First-principles data

formula  system  functional  remark  result
wz-ZnO with 2.08% of the O sites vacant and no compensating defects  single-domain configuration, supercell of Zn48O47, σ_ij = 0 for all components  hybrid DFT (HSE06)  not checked against measurements  piezoelectric constant e33 1.09 C/m²; piezoelectric constant e31 -0.53 C/m²; piezoelectric constant e15 -0.39 C/m²; piezoelectric constant e31,f of a clamped film -1.04 C/m²
wurtzite AlN with 20.8% Sc on the cation sublattice  zero stress, single Al38Sc10N48 SQS, monodomain state  DFT (PBEsol)  -  piezoelectric constant e33 2.16 C/m²; piezoelectric constant e31 -0.72 C/m²; piezoelectric constant e15 -0.30 C/m²; piezoelectric constant e31,f of a clamped film -1.81 C/m²
wurtzite AlN with 16.7% Y on the cation sublattice  (0001) growth plane, 0% biaxial strain, one quasi-random Al40Y8N48 simulation cell, free of domain walls  DFT (PBEsol)  not checked against measurements  piezoelectric constant e33 1.91 C/m²; piezoelectric constant e31 -0.77 C/m²; piezoelectric constant e15 -0.41 C/m²; piezoelectric constant e31,f of a clamped film -1.62 C/m²
polar orthorhombic (Pca21) ZrO2 with Sm on 12.5% of the cation sites and compensating vacancies on 3.12% of the O sites  stress-free, one quasi-random Zr28Sm4O62 cell, single domain, axis 1 the long one and 3 along the polarization as counted from fluorite  hybrid DFT (HSE06)  not checked against measurements; a more distorted form of the stress-free polar phase is lower  piezoelectric constant e33 -0.78 C/m²; piezoelectric constant e31 -0.69 C/m²; piezoelectric constant e32 -0.97 C/m²; piezoelectric constant e15 -0.06 C/m²; piezoelectric constant e24 0.74 C/m²
GaN (wurtzite), Sr content 4.17% and Ti content 4.17% of cation sites  zero stress, single Ga44Sr2Ti2N48 SQS, monodomain state  hybrid DFT (HSE06)  not checked against measurements  piezoelectric constant e33 0.81 C/m²; piezoelectric constant e31 -0.37 C/m²; piezoelectric constant e15 -0.29 C/m²; piezoelectric constant e31,f of a clamped film -0.61 C/m²
GaN (wurtzite), Zn content 16.7% and Hf content 16.7% of cation sites  zero stress, single Ga32Zn8Hf8N48 SQS, monodomain state  hybrid DFT (HSE06)  not checked against measurements  piezoelectric constant e33 1.54 C/m²; piezoelectric constant e31 -0.49 C/m²; piezoelectric constant e15 -0.25 C/m²; piezoelectric constant e31,f of a clamped film -1.13 C/m²
polar orthorhombic (Pca21) HfO2 with Ti on 6.25% of the cation sites  (111) film at -2% biaxial strain, one quasi-random Hf30Ti2O64 cell, single domain, axis 1 the long one and 3 along the polarization as counted from fluorite  DFT (PBEsol)  not checked against measurements  piezoelectric constant e33 -1.66 C/m²; piezoelectric constant e31 -1.36 C/m²; piezoelectric constant e32 -1.59 C/m²; piezoelectric constant e15 -0.20 C/m²; piezoelectric constant e24 0.79 C/m²
hexagonal wurtzite Al0.75Sc0.25N with a cation-site Hf fraction of 4.17% and an anion-site C fraction of 4.17%  zero stress, single Al34Sc12Hf2C2N46 SQS, monodomain state  hybrid DFT (HSE06)  not checked against measurements  piezoelectric constant e33 2.55 C/m²; piezoelectric constant e31 -0.76 C/m²; piezoelectric constant e15 -0.22 C/m²; piezoelectric constant e31,f of a clamped film -2.24 C/m²
orthorhombic (oIII, Pca2_1) ZrO2 with 1.56% of its oxygen sites left vacant without charge compensation  mechanically free, Zr32O63 cell, monodomain, long axis as 1, polarization as 3, sign of P taken from the fluorite reference  DFT (PBEsol)  not checked against measurements  piezoelectric constant e33 -1.74 C/m²; piezoelectric constant e31 -1.46 C/m²; piezoelectric constant e32 -1.77 C/m²; piezoelectric constant e15 -0.24 C/m²; piezoelectric constant e24 0.77 C/m²
wurtzite Al0.83Sc0.17N with 4.17% La on the cation sublattice  zero stress, single Al38Sc8La2N48 SQS, monodomain state  DFT (LDA)  not checked against measurements  piezoelectric constant e33 2.01 C/m²; piezoelectric constant e31 -0.71 C/m²; piezoelectric constant e15 -0.42 C/m²; piezoelectric constant e31,f of a clamped film -1.67 C/m²
Al,Sc-codoped polar orthorhombic (Pca2_1) ZrO2 with Al on 3.12% and Sc on 3.12% of the cation sites and compensating vacancies on 1.56% of the O sites  stress-free, one Zr30AlScO63 SQS, monodomain, 1 = long axis, 3 = polarization direction with fluorite as the nonpolar reference  DFT (r2SCAN)  not checked against measurements  piezoelectric constant e33 -1.32 C/m²; piezoelectric constant e31 -1.83 C/m²; piezoelectric constant e32 -1.78 C/m²; piezoelectric constant e15 -0.30 C/m²; piezoelectric constant e24 0.82 C/m²
AlN (wurtzite), Mg content 4.17% and Ti content 4.17% of cation sites  zero stress, single Al44Mg2Ti2N48 SQS, monodomain state  r2SCAN+rVV10  not checked against measurements  piezoelectric constant e33 1.61 C/m²; piezoelectric constant e31 -0.59 C/m²; piezoelectric constant e15 -0.29 C/m²; piezoelectric constant e31,f of a clamped film -1.10 C/m²